Calculated properties

Within HSE06, trigonal CdMg3O4 (space group P3m1) is found to have a theoretical smallest direct gap of 2.594 eV.

Within PBE, orthorhombic Sc6InAlN8 (space group Pmmm) (+0.75% axial strain in the [100] direction) is found to have a theoretical smallest direct gap of 0.504 eV.

In2S2Te (space group I41md) was studied in TPSS, where its theoretical smallest direct gap equals 1.746 eV.

Sc2GeHfO7 (space group Cm) was studied in HSE03, where its theoretical smallest direct gap equals 6.105 eV.

monoclinic Tl2ZnSnS4 (space group C2/m) was studied in PBE, where its theoretical smallest direct gap equals 1.044 eV.

Within GLLB-SC, W3MoSe6Te2 (space group P3m1) (-0.75% biaxial strain in the (0001) plane) is found to have a theoretical smallest direct gap of 1.483 eV.

Within HSE06@PBE, monoclinic Cd6S5Se (space group Cm) ((001) biaxial strain, ε_∥ = +3%, ε_⊥ = 0) is found to have a theoretical smallest direct gap of 1.751 eV.

Within rVV10, trigonal CaAlSiH (space group P3m1) is found to have a theoretical smallest direct gap of 1.264 eV.

rhombohedral Mg2Ge2N3Cl3 (space group R3) ((10-10) biaxial strain, ε_∥ = +3.6%, ε_⊥ = 0) was studied in HSE06, where its theoretical smallest direct gap equals 2.879 eV.

monoclinic Sn4S2SeTe (space group Pm) (ε_biax = +1% in the (100) plane) was studied in PBE0@PBE, where its theoretical smallest direct gap equals 1.843 eV.

AuP2SbSe6 (space group C2) (on the lattice of AgP2SbSe6) was studied in r2SCAN+rVV10, where its theoretical smallest direct gap equals 1.356 eV.

Within LDA, tetragonal GeSi5N8 (space group I-4) (+0.75% axial strain in the [110] direction) is found to have a theoretical smallest direct gap of 3.809 eV.

orthorhombic Mg3Zr2O7 (space group Cmc21) was studied in HSEsol, where its theoretical smallest direct gap equals 6.035 eV.

Within HSE06@PBE, Ge5SiN8 (space group F-43m) (-3% biaxial strain in the (001) plane) is found to have a theoretical smallest direct gap of 2.847 eV.

rhombohedral Hf3Si3N8 (space group R3) was studied in mBJ, where its theoretical smallest direct gap equals 3.861 eV.

Within revPBE, orthorhombic WMoO6 (space group Amm2) ((001) biaxial strain, ε_∥ = +2%, ε_⊥ = 0) is found to have a theoretical smallest direct gap of 1.446 eV.